Ge(111) capped by a monolayer of H, one on each topmost Ge, etch step (*Ge)3GeCl + H2O(g) → (*Ge)2GeCl(OH) + *GeH (H2O breaking the Ge-Ge back bond), surface area of 1.25 nm² per cell
functional: HSE06-D3(BJ)//r2SCAN+rVV10
remark: not checked against measurements
E_ads before reaction (negative = bound): -0.22 eV
reaction energy referenced to the separated reactants: 0.94 eV